DFT results

PBEsol run on Rb3Bi2 in C2/c finished: ⟨dNN⟩ (Rb site, 10-fold coordination) = 3.967 Å